When a (100)-oriented tin selenide surface (space group I4/m, no. 87) (11.4 Å thin film) is calculated with HSE06, the nearest-neighbor distance averaged over all atoms is 2.707 Å, the vertical distance between the film's topmost and bottommost nuclei is 8.962 Å and the separation of the closest pair of atoms is 2.700 Å.

When a (100)-oriented rubidium metaphosphate surface (space group P2₁/c, no. 14) (11.9 Å thin film) is calculated with HSE06, the nearest-neighbor distance averaged over all atoms is 1.789 Å, the vertical distance between the film's topmost and bottommost nuclei is 10.21 Å and the separation of the closest pair of atoms is 1.474 Å.

When a (100)-oriented Cu₂Ni₅Ti surface (space group I4/mmm, no. 139) (9.0 Å thin film) is calculated with r2SCAN, the nearest-neighbor distance averaged over all atoms is 2.443 Å, the vertical distance between the film's topmost and bottommost nuclei is 7.193 Å and the separation of the closest pair of atoms is 2.398 Å.

We ran PBEsol on a (112̄0)-oriented film of PdSrSb (roughly 9 angstroms thick, using the ordered phase's crystallographic axes, outermost antimony atoms replaced by arsenic) and found that its nearest-neighbor distance averaged over all atoms is 2.684 Å, its z_max − z_min of the atomic positions is 6.640 Å and its distance from a substituent to the closest unsubstituted atom of the slab is 2.428 Å.